* hydroxylated monoclinic HfO₂(1̄11) with 2.3×10¹⁴ cm⁻² terminal and 2.3×10¹⁴ cm⁻² bridging OH groups, reaction O-H* + O-Hf(NMe2)3* → (O)2Hf(NMe2)2* + HNMe2 (later ligand exchange; following O-H* + Hf(NMe2)4 → O-Hf(NMe2)3* + HNMe2; the grafted Hf is bonded to two O of the surface), surface cell area 1.31 nm²: r2SCAN+rVV10 ZPE correction to the barrier -0.15 eV, zero-point correction to ΔE_rxn, to the separated products -0.04 eV
* α-cristobalite SiO2(101) with 4.9 single silanols per nm², reaction O-SiMe3* + ZnEt2 → O-ZnEt* + SiMe3Et (inhibitor's displacement; following O-H* + SiMe3(NMe2) → O-SiMe3* + HNMe2; the grafted Si is bonded to one O of the surface), 1.63 nm² cell: r2SCAN+rVV10 ZPE(TS) − ZPE(adsorbed state) -0.03 eV, zero-point vibrational energy (ZPVE) correction to the TS energy, relative to the separated reactants -0.03 eV, zero-point vibrational contribution to ΔE_ads in the pre-reaction state 0.00 eV, zero-point vibrational contribution to the energy of reaction, from isolated reactants to isolated products 0.00 eV
* bare A face of InP(111) reconstructed with 2×2 periodicity, reaction Zn(C2H5)2(g) → ZnC2H5* + C2H5* (dissociative adsorption; ZnC2H5 goes to the P atom and C2H5 to the In atom) at two bonded surface atoms (bare In and bare P), surface cell area 1.80 nm²: r2SCAN+rVV10 ZPE(TS) − ZPE(adsorbed state) -0.01 eV, zero-point vibrational energy (ZPVE) correction to the TS energy, relative to the separated reactants -0.02 eV, zero-point vibrational contribution to ΔE_ads in the pre-reaction state -0.01 eV, zero-point vibrational energy (ZPVE) correction to the reaction energy of the product relative to the separated reactants 0.02 eV
* H/GaN(0001) (adsorbed H outside the reacting site, 1 Al atom in the nearest like top-layer site not bonded to it), reaction NH2* + H* → NH3(g) (recombinative desorption) at two neighbouring top atoms (Ga-NH2 and Ga-H), three-quarters of the surface atoms H-terminated, A = 1.05 nm² per cell: r2SCAN+rVV10 (remark: the surface rearranged as it relaxed) zero-point correction to the activation barrier, from the start of the path -0.09 eV, zero-point correction to ΔE_rxn, to the separated products -0.03 eV
* AlN(101̄0) passivated with NH₂ on Al and H on N, one on each top-layer atom, reaction N-H* + HfCl4 → N-HfCl3* + HCl (first ligand exchange), surface cell area 0.93 nm²: r2SCAN+rVV10 (remark: other bonds change too) ZPE(TS) − ZPE(adsorbed state) -0.04 eV, zero-point vibrational energy (ZPVE) correction to the TS energy, relative to the separated reactants 0.02 eV, zero-point vibrational contribution to the energy of reaction, from isolated reactants to isolated products -0.14 eV
* bare MgO(100) surface, ligand transfer O* + SOCl2 → O-SOCl* + Cl*, which hands Cl to a top Mg atom (originally bonded to 5 O), surface unit cell of 1.41 nm²: r2SCAN+rVV10 (remark: its electronic state is in doubt; the saddle may be that of another motion) ΔE_ZPE for the barrier measured from the adsorbed state 0.00 eV, ZPE correction to ETS (referenced to separated reactants) -0.03 eV
* Si(111):H (1 H per top Si), etch step (*Si)GeHCl2 + HF(g) + H2O(g) → *SiH + GeHCl2F(g) + H2O(g) (HF breaking the last Ge-Si back bond, with H2O as the proton's relay), 1.15 nm² supercell: r2SCAN+rVV10 zero-point vibrational energy (ZPVE) correction to the barrier height from the adsorbed state -0.07 eV, zero-point vibrational energy (ZPVE) contribution to the transition state energy relative to isolated reactants 0.09 eV, ΔE_ZPE (coadsorption of both molecules, before reaction) 0.16 eV, vibrational zero-point energy of the separated products relative to that of the separated reactants 0.01 eV
* β-Si₃N₄(0001) terminated with 6.0 NH₂ and 6.0 NH groups per nm², reaction N-SiH(NMe2)2* + N2H4 → N-SiH(NMe2)(NHNH2)* + HNMe2 (co-reactant's ligand exchange; following N-H* + SiH(NMe2)3 → N-SiH(NMe2)2* + HNMe2; the grafted Si is bonded to one NH of the surface), surface cell area 1.50 nm²: r2SCAN+rVV10 ZPE(TS) − ZPE(adsorbed state) -0.10 eV, zero-point vibrational energy (ZPVE) correction to the TS energy, relative to the separated reactants -0.04 eV, zero-point vibrational contribution to ΔE_ads in the pre-reaction state 0.05 eV, zero-point vibrational contribution to the energy of reaction, from isolated reactants to isolated products 0.01 eV
* H-terminated GaN(0001)-(2×2) with N adatoms, reaction GeH4(g) + H* → GeH3* + H2(g) (exchange with a surface group; the molecule's H atom bonds to the surface group's H atom, and the rest of the molecule stays on the surface) at a surface N adatom, surface cell area 1.05 nm²: r2SCAN+rVV10 ZPE(TS) − ZPE(adsorbed state) -0.02 eV, zero-point vibrational energy (ZPVE) correction to the TS energy, relative to the separated reactants 0.00 eV, zero-point vibrational contribution to ΔE_ads in the pre-reaction state 0.02 eV, zero-point vibrational contribution to the energy of reaction, from isolated reactants to isolated products -0.18 eV
* otherwise clean Si(001)-2×1, with its top three layers of Ge, reaction H* + H* → H2(g) (recombinative desorption) at the two atoms of one dimer (Ge-H and Ge-H), surface cell area 2.36 nm²: r2SCAN+rVV10 (remark: other bonds change too; the surface rearranged as it relaxed) ZPE correction to the barrier -0.11 eV, zero-point correction to ΔE_rxn, to the separated products -0.14 eV
* H-covered 4H-SiC(000-1), reaction SiCl2(g) + H* → SiHCl2* (insertion in a surface bond) at a surface C atom, 0.98 nm² cell: r2SCAN+rVV10 ZPE(TS) − ZPE(adsorbed state) -0.09 eV, zero-point vibrational energy (ZPVE) correction to the TS energy, relative to the separated reactants -0.10 eV, zero-point vibrational contribution to ΔE_ads in the pre-reaction state -0.01 eV, zero-point vibrational energy (ZPVE) correction to the reaction energy of the product relative to the separated reactants 0.01 eV
* hydroxyl-terminated α-Al₂O₃(0001), 15.3 bridging OH per nm², reaction O-H* + O-SiH2I* → (O)2SiH2* + HI (later ligand exchange; following O-H* + SiH2I2 → O-SiH2I* + HI; the grafted Si is bonded to one O of the surface), surface cell area 1.37 nm²: r2SCAN+rVV10 (remark: the saddle covers only part of the step) ZPE correction to the barrier -0.03 eV
* H-terminated Si₀.₇₅Ge₀.₂₅(001)-(2×1), pseudomorphically strained to Si (−1.0%), reaction Ge2H6(g) + H* → GeH3* + GeH4(g) (exchange with a surface group; the molecule's Ge atom gives one of its own H atoms to the leaving group, and takes the surface's) at a surface Si atom, surface cell area 2.36 nm²: r2SCAN+rVV10 (remark: one random arrangement of the alloy; the saddle covers only part of the step) ZPE(TS) − ZPE(adsorbed state) -0.09 eV, zero-point vibrational energy (ZPVE) correction to the TS energy, relative to the separated reactants -0.06 eV
* unpassivated Ir(111) surface, reaction Cl* + SiMe3* → SiMe3Cl (ligand's removal by a reducing agent's fragment; following SiMe3Cl → SiMe3* + Cl*; the grafted Si is bonded to one Ir of the surface), surface cell area 1.02 nm²: r2SCAN+rVV10 ZPE correction to the barrier 0.01 eV, zero-point correction to ΔE_rxn, to the separated products 0.02 eV
* Ge(111):Cl (1 Cl per top Ge), etch step (*Ge)3GeCl + MeOH(g) → (*Ge)3Ge(OCH3) + HCl(g) (MeOH replacing Cl), 1.25 nm² supercell: r2SCAN+rVV10 zero-point vibrational energy (ZPVE) correction to the barrier height from the adsorbed state 0.03 eV, zero-point vibrational energy (ZPVE) contribution to the transition state energy relative to isolated reactants 0.05 eV, vibrational zero-point correction to ΔE_ads of the unreacted molecule 0.02 eV, vibrational zero-point energy of the separated products relative to that of the separated reactants -0.11 eV
* otherwise H-covered Si(001) with a (2×1) reconstruction, reaction SiHCl3(g) → SiHCl2* + Cl* (dissociative adsorption; SiHCl2 goes to the As atom and Cl to the Si atom) at the two atoms of one dimer (bare Si and bare As), surface cell area 2.36 nm²: r2SCAN+rVV10 ZPE(TS) − ZPE(adsorbed state) -0.01 eV, zero-point vibrational energy (ZPVE) correction to the TS energy, relative to the separated reactants 0.00 eV, zero-point vibrational contribution to ΔE_ads in the pre-reaction state 0.01 eV, zero-point vibrational energy (ZPVE) correction to the reaction energy of the product relative to the separated reactants 0.01 eV
* hydroxylated beta-Ga₂O₃ (010) surface with 5.8 terminal and 5.8 bridging OH groups per square nanometre, reaction O-H* + MgCp2 → O-Mg(C5H5)* + CpH (first ligand exchange), surface cell area 1.37 nm²: r2SCAN+rVV10 ZPE(TS) − ZPE(adsorbed state) -0.12 eV, zero-point vibrational energy (ZPVE) correction to the TS energy, relative to the separated reactants -0.15 eV, zero-point vibrational contribution to ΔE_ads in the pre-reaction state -0.03 eV, zero-point vibrational contribution to the energy of reaction, from isolated reactants to isolated products -0.05 eV
* fluorinated wurtzite ZnO(0001), with 5.6 bridging F per nm², etch step *ZnF2 + *O + HF(g) + H2O(g) → *ZnF2-F + *O-H + H2O(g) (HF splitting its H-F bond over ZnF2 and O, with H2O as the proton's relay), surface unit cell of 1.08 nm²: r2SCAN+rVV10 (remark: the polar slab has an unscreened field) ΔE_ZPE for the barrier measured from the adsorbed state -0.10 eV, ZPE correction to ETS (referenced to separated reactants) 0.10 eV, ZPVE correction to the pre-reaction co-adsorption energy of both molecules 0.20 eV
* otherwise H-covered Si(001)-2×1, with one P atom just under the site, reaction Cl* + H* → HCl(g) (recombinative desorption) at neighbouring atoms of two dimers in one row (Si-Cl and Si-H), 2.36 nm² cell: r2SCAN+rVV10 ZPE correction to the barrier -0.09 eV, zero-point correction to ΔE_rxn, to the separated products -0.08 eV
* clean GaAs (110), reaction SiH4(g) → SiH3* + H* (dissociative adsorption; SiH3 goes to the As atom and H to the Ga atom) at two top atoms that surface each other across a trough (bare Ga and bare As), surface cell area 1.35 nm²: r2SCAN+rVV10 ZPE(TS) − ZPE(adsorbed state) -0.01 eV, zero-point vibrational energy (ZPVE) correction to the TS energy, relative to the separated reactants 0.03 eV, zero-point vibrational contribution to ΔE_ads in the pre-reaction state 0.04 eV, zero-point vibrational energy (ZPVE) correction to the reaction energy of the product relative to the separated reactants 0.03 eV
* HfF4(100), ligand transfer F* + Hacac → acac* + HF, which hands acac to a top Hf atom (originally bonded to 6 F), 1.52 nm² cell: r2SCAN+rVV10 ΔE_ZPE for the barrier measured from the adsorbed state -0.12 eV, ZPE correction to ETS (referenced to separated reactants) -0.07 eV, change in zero-point energy on adsorption, before reaction 0.05 eV, difference in zero-point vibrational energy between the separated products and the separated reactants -0.09 eV
* clean Si(001)-(2×1) with its surface layer replaced by Ge, reaction Bi (second layer) + Ge (top layer) → Bi (top layer) + Ge (second layer) (direct exchange between the top two layers; the two bonded atoms swap places directly, with no adatom or vacancy to help), surface cell area 2.36 nm²: r2SCAN+rVV10 ZPE correction to the barrier -0.02 eV, zero-point energy correction to the reaction energy 0.01 eV
* bare NiO(100) surface, etch step *Ni + *OH + HCl(g) → *Ni-Cl + H2O(g) (HCl turning OH into H2O; once the site has reacted with 1 HCl), surface unit cell of 1.38 nm²: r2SCAN+rVV10 (remark: no Hubbard U) ΔE_ZPE for the barrier measured from the adsorbed state -0.09 eV, ZPE correction to ETS (referenced to separated reactants) -0.04 eV, change in zero-point energy on adsorption, before reaction 0.05 eV, difference in zero-point vibrational energy between the separated products and the separated reactants 0.06 eV
* bare anatase TiO₂ (101) slab, etch step *Ti + *OH + HF(g) → *Ti-F + H2O(g) (HF turning OH into H2O; once the site has reacted with 1 HF), surface unit cell of 1.16 nm²: r2SCAN+rVV10 ΔE_ZPE for the barrier measured from the adsorbed state -0.03 eV, ZPE correction to ETS (referenced to separated reactants) 0.06 eV, change in zero-point energy on adsorption, before reaction 0.08 eV, difference in zero-point vibrational energy between the separated products and the separated reactants 0.01 eV
* hydrogen-covered Al₀.₂₅Ga₀.₇₅N(0001), reaction Mg(C5H5)2(g) + H* → MgC5H5* + C5H6(g) (exchange with a surface group; the molecule's C atom bonds to the surface group's H atom, and the rest of the molecule stays on the surface) at a surface Ga atom, three-quarters of the surface atoms H-terminated, A = 1.04 nm² per cell: r2SCAN+rVV10 (remark: crowded by its periodic images; one random arrangement of the alloy; other bonds change too) zero-point correction to the activation barrier, from the start of the path -0.06 eV, zero-point vibrational energy (ZPVE) correction to the TS energy, relative to the separated reactants -0.05 eV
* (2×2) oxygen-covered Ru(0001) surface at 1/4 monolayer coverage in hcp sites, reaction TiCl4 → TiCl3* + Cl* (dissociative adsorption), surface cell area 1.01 nm²: r2SCAN+rVV10 (remark: the saddle may be that of another motion) ZPE(TS) − ZPE(adsorbed state) 0.00 eV, zero-point vibrational energy (ZPVE) correction to the TS energy, relative to the separated reactants 0.01 eV